Calculated properties

AgPd2F5 (silver palladium fluoride) (space group C2/m); DFT (r2SCAN); shortest Pd–F bond length 1.97 Å; shortest Ag–F bond length 2.43 Å
TmNiB4 (thulium nickel boride) (space group Pbam); DFT (r2SCAN); minimum B–B interatomic distance 1.71 Å; shortest Ni–B bond length 2.20 Å; shortest Tm–B bond length 2.55 Å
intermetallic Ca6Mg2Rh (space group Fm-3m); DFT (r2SCAN); shortest Ca–Rh bond length 2.70 Å; shortest Ca–Mg bond length 3.82 Å
CsBiCd2Br8 (cesium bismuth cadmium bromide) (space group C2/m); r2SCAN+rVV10; shortest Cd–Br bond length 2.52 Å; shortest Bi–Br bond length 2.86 Å; shortest Cs–Br bond length 3.64 Å